DFT results

The (10-10) facet of hexagonal nickel monotelluride (film 13.8 angstroms in thickness) was studied in PBE, where its surface energy equals 0.4 J/m^2.

When Mn3O4 (I41/amd) is measured, the ordered moment is 3.64 μB (hausmannite, for Mn, 4.7 K, octahedral B site). Within LDA, hausmannite (manganomanganic oxide) (remark: not the ground state) is found to have a max. atomic spin moment ms of 4.677 μ_B.

Within PET-OMAD-S (machine-learned potential), the (001) facet of C54 titanium digermanide [Fddd] (film 4.4 angstroms in thickness) is found to have a surface energy of 1.5 J/m^2.

Within r2SCAN, neutral Si_Ge in Ge3Si3N8 [P-6] (vs. pure elements, 28 atoms/cell) is found to have a formation enthalpy of -2.6 eV.

Al3P2As [Cm] was studied in PBE, where its V/N equals 22 A^3/atom.

NbTa3O10 [Pm] was studied in LDA (remark: doubtful: it includes the strain energy of another functional's geometry), where its mixing enthalpy with respect to Pbam Ta2O5 and Pbam Nb2O5 equals 0.750 meV per atom.

Al2GaAs3 [P3m1] was studied in r2SCAN+D4 (remark: doubtful: it includes the strain energy of another functional's geometry), where its E_form equals -0.6 eV atom⁻¹.

Mg_Cu in AlInCu2O4 [P-3m1] (1-in-8 replacement) was studied in PBE+U (remark: doubtful), where its M_tot per cell equals 0.000 μ_B and its max. atomic spin moment ms equals 0.000 μ_B.

Within rev-vdW-DF2, a free-standing 2D crystal of VFe2Se4 [C2/m] (1-layer slab) is found to have a nearest-neighbor distance averaged over all atoms of 2.457 Å, a distance between the outermost atomic planes of 3.309 Å, a unit-cell edge length a of 3.300 Å and a b-axis length of 12.58 Å.

The (0001) facet of dirhodium trioxide [R-3c] (film 9.4 angstroms in thickness) was studied in PBE, where its CBM depth below vacuum equals 4.5 eV.

As_Te in a sheet of Hf3S2Se2Te2 (1-in-6 replacement) was studied in PBEsol, where its mean density of states in a window of roughly ±0.4 eV centred on EF equals 0.140 states/eV per atom.

Neutral Vac_O (site 1 of 3) in Sn3GeO8 [C2/m] (36-atom host supercell) was studied in HSE06@PBE, where its calculated maximum gap around the Fermi energy equals 1.811 eV and its calculated energy separation between the highest filled and lowest empty states equals 1.811 eV.